Simulation summary

r2SCAN+SOC run on Mo8WTa2 (C2/m), (001)-oriented surface, 20.5 Å film finished: calculated electronic band gap = 0.0 eV
r²SCAN run on AlGa2P2Sb (Imm2) finished: heat of formation = -0.4 eV per atom
HSE run on ordered AlP0.25As0.375Sb0.375 (Cm) finished: calculated largest Eg near the Fermi energy = 1.443 eV, calculated energy gap between occupied and unoccupied states = 1.443 eV
r2SCAN+SOC run on BiMg8 (I4/mmm) finished: DOS near EF (about ±0.2 eV) = 0.388 states/eV per atom
rVV10 run on ordered W0.4Mo0.6S0.8Se1.2 (Cm) finished: directional harmonic mean hole mass ⟨1/mh*⟩⁻¹ = 0.861 m_e
HISS run on Al3NiRhIr (P3m1), neutral missing Ir atom (V(Ir)), 36-atom cell finished: DOS near EF (about ±0.4 eV) = 0.303 states/eV per atom
r2SCAN+D3(BJ)-ATM run on NbMo2ReS8 (Pmm2) finished: DOS near EF (about ±0.4 eV) = 0.364 states/eV per atom
optB88-vdW run on TaNb2As (I-4), (110) surface, 14.5 Å film (remark: doubtful: it includes the strain energy of another functional's geometry) finished: surface formation energy = 1.8 J m-2